First-principles data

- CoNi₅ in No. 38, Al_{Ni} center (site 5 of 5), 1/30 substitution: PBEsol (remark: doubtful) net spin magnetic moment per cell 27.52 μ_B
- cubic SrTiO₃, Gd_{Ti} center, dopant: Gd, 25%: r²SCAN net spin magnetic moment per cell 6 μ_B, maximum atom-resolved spin moment 6.576 μ_B
- zinc-blende MgSe, Pt_{Mg} center, 1/27 substitution: r²SCAN net spin magnetic moment per cell 2 μ_B, maximum atom-resolved spin moment 0.926 μ_B
- MgInAlSe₄ in No. 82, Ge_{Al} center, 1/8 substitution: N12 (remark: doubtful: the moment doesn't fit the electron count, so bands are partly filled on this k-mesh) net spin magnetic moment per cell 0.751 μ_B, maximum atom-resolved spin moment 0.115 μ_B
- ordered In₀.₅Al₀.₅P₀.₂₅As₀.₇₅ in No. 115, Si_{P} center, 1/4 substitution: HSE06 (remark: doubtful) net spin magnetic moment per cell 1 μ_B
- cubic AlN in No. 216, Ag_{Al} center, 1/27 substitution: vdW-DF-cx net spin magnetic moment per cell 2 μ_B, maximum atom-resolved spin moment 0.410 μ_B
- ordered Sn₀.₁₈₇₅Ge₀.₆₈₇₅Si₀.₁₂₅ in No. 156, In_{Sn} center (site 1 of 3), 1/9 substitution: HSE06 (remark: doubtful) net spin magnetic moment per cell 0.500 μ_B, maximum atom-resolved spin moment 0.033 μ_B
- FePd₅Sb in No. 123, Os_{Fe} center, 1/4 substitution: mBEEF (remark: doubtful) net spin magnetic moment per cell 1.503 μ_B
- Hg₂NiTeO₆ in No. 148, Te_{Hg}[0] center, cell size N_atoms = 40: BEEF-vdW (remark: not the ground state) net spin magnetic moment per cell 7.999 μ_B, maximum atom-resolved spin moment 1.581 μ_B
- chalcopyrite MgSiP₂ in No. 122, Ru_{Mg} center, 1/10 substitution: WC net spin magnetic moment per cell 2 μ_B, maximum atom-resolved spin moment 0.994 μ_B
- 6H-ZnS in P63mc, Si substituting for S (site 1 of 3), 1 in 24: r²SCAN (remark: doubtful: the moment doesn't fit the electron count, so bands are partly filled on this k-mesh) net spin magnetic moment per cell 0.875 μ_B, maximum atom-resolved spin moment 0.229 μ_B
- Ti3SiO8 in P2/m, neutral Ti vacancy (site 1 of 2), 48-atom cell: PBEsol (remark: doubtful: the moment doesn't fit the electron count, so bands are partly filled on this k-mesh) net spin magnetic moment per cell 2.407 μ_B, maximum atom-resolved spin moment 0.532 μ_B
- SrWO₄ in No. 15, Al_{W} center, 1/4 substitution: r²SCAN net spin magnetic moment per cell 3 μ_B, maximum atom-resolved spin moment 0.590 μ_B
- RbAg₃Te₂ in No. 164, V_{Ag}[0] center, cell size N_atoms = 36: LDA net spin magnetic moment per cell 1 μ_B, maximum atom-resolved spin moment 0.498 μ_B
- La2TaN3O in Immm, neutral N vacancy (next to 2 Ta), 35-atom cell: DD-r2SCANH (remark: doubtful) net spin magnetic moment per cell 0.250 μ_B, maximum atom-resolved spin moment 0.026 μ_B
- ThFeH₆ in No. 166, U_{Th} center, 1/4 substitution: r2SCAN+SOC (remark: doubtful: the moment doesn't fit the electron count, so bands are partly filled on this k-mesh) net spin magnetic moment per cell 1.875 μ_B, maximum atom-resolved spin moment 1.981 μ_B, largest absolute orbital contribution to an atom's magnetic moment 1.535 μ_B
- Ca₃MgO₄ in No. 65, Ga_{Mg} center, 1/4 substitution: r²SCAN net spin magnetic moment per cell 1 μ_B, maximum atom-resolved spin moment 0.203 μ_B
- SrCa₂TeO₆ in No. 148, V_{Sr}[0] center, cell size N_atoms = 40: PBEsol net spin magnetic moment per cell 2 μ_B, maximum atom-resolved spin moment 0.263 μ_B
- In₂GaAl₃P₆ in No. 156, V_{Al}[0] center (site 2 of 3), cell size N_atoms = 36: revTPSS (remark: doubtful: the moment doesn't fit the electron count, so bands are partly filled on this k-mesh) net spin magnetic moment per cell 1.75 μ_B, maximum atom-resolved spin moment 0.225 μ_B
- LiNbO3-type MgTiO₃, Au_{Ti} center, 1/8 substitution: LAK net spin magnetic moment per cell 1 μ_B, maximum atom-resolved spin moment 0.417 μ_B
- scheelite-type BaMoO₄, Sn_{Mo} center, 1/8 substitution: PBEsol+SOC net spin magnetic moment per cell 2.005 μ_B, maximum atom-resolved spin moment 0.332 μ_B, largest absolute orbital contribution to an atom's magnetic moment 0.001 μ_B
- CoCl3, neutral Co vacancy in a sheet, 32-atom cell: r²SCAN net spin magnetic moment per cell 7 μ_B, maximum atom-resolved spin moment 2.865 μ_B
- Mg₂ZnS₃ in No. 9, Sb_{Mg} center (site 2 of 2), 1/12 substitution: WC net spin magnetic moment per cell 1 μ_B, maximum atom-resolved spin moment 0.262 μ_B
- MgBeZn₂Te₄ in No. 156, Sb_{Zn} center (site 1 of 2), 1/8 substitution: WC net spin magnetic moment per cell 0.943 μ_B, maximum atom-resolved spin moment 0.208 μ_B